{"formula": "In2Rh3Mg3", "sg": "#47", "xc": "r2SCAN meta-GGA", "free-carrier plasma energy without interband screening [eV]": 4.58, "smallest principal Drude plasma energy ħω_p [eV]": 3.83, "energy of the lowest-lying plasmon [eV]": 13.64, "−ε1/ε2 at 633 nm": 0.41, "total solar absorptance of an opaque surface [%]": 40, "light transmittance τv of a 10 nm layer [%]": 37}